First-principles data

crystal, space group, case, functional, result
Fe2Pd(001) surface, I4/mmm, -, r2SCAN, γ_surf 1.92 J m-2
MgSnAsP, Pna21, -, r2SCAN, net spin moment 0.00 μB/atom
Sb2O2(SO4), C2/c, (11-2) facet, r2SCAN, γ_surf 0.26 J m-2
SrLaNbVO6, Pc, -, r²SCAN+U, atomic volume 12.8 Å^3/atom
NiCoO2, P21/m, -, r2SCAN, shear modulus μ 89 GPa; Young's modulus of elasticity 231 GPa
LuBO3, C2/c, temperature: 300, Boltzmann equation in r²SCAN, r2SCAN direction-averaged lattice thermal conductivity κ_L at 300 K 4.26 W/mK; mean fractional phonon linewidth ⟨Γ/ω⟩ at T = 300 K from r²SCAN 2.6 %; ratio of coherence conductivity κ_c to total lattice thermal conductivity κ_L at 300 K (BTE with the r2SCAN functional) 13.06 %
Ca2SiTeO7, Imma, "start: r²SCAN, carriers: holes", G₀W₀@r²SCAN, minimum directional hole effective mass (G₀W₀) 0.96 m_0; G₀W₀ quasiparticle hole mass in the direction of largest mass 10.01 m_0; assured hole density-of-states effective mass (G0W0) 3.69 m_0; p-type Fermi surface complexity factor N_v*K* from G0W0 2.7; assured Fermi surface complexity factor for holes from G0W0 2.7
LiInGaGeAs, R3m, -, r²SCAN+rVV10, calculated direct gap E_g^dir 0.28 eV
MgCdTeSe, R3m, -, HSE06, calculated band gap 1.83 eV
Fe5O6, P-1, -, r²SCAN+U, E_f -1.51 eV per atom
Ti4C3, C2/m, -, r2SCAN, D_calc 4.65 g/cm^3; ΔE vs. competing phases 11 meV per atom; crystal binding energy relative to isolated atoms 6.88 eV per atom; electronic density of states at the Fermi level N(E_F) 0.37 per eV per atom
ordered BeSe0.8S0.2, P3m1, -, r²SCAN+rVV10, atomic volume 16.5 Å^3/atom
Cs2Lu4Ga4Hf4O21, P3, -, r²SCANh, calculated band gap 4.70 eV
ErWB4, Pbam, -, r2SCAN, atomic volume 10.4 Å^3/atom
Ca2SnSiO4I2, P-1, -, r²SCAN+rVV10, atomic volume 20.3 Å^3/atom
NH4In8(PH4)I10, P1, -, a fit to the RPA's screening (on r²SCAN's bands), range-separation parameter 1.11 Å⁻¹